crystal & space group & method & remark & configurational energy (P2/c ordering taken as zero) [meV/atom] \\
\hline
gallium tantalate & Pnc2 & r2SCAN meta-GGA & - & 26.63 \\
Pd₄In₃Sn₃ & P2/m & PET-OMat-S (machine-learned potential) & - & -1.952 \\
ZnWO4 & Pnc2 & mBEEF & doubtful: it includes the strain energy of another functional's geometry & 58.72 \\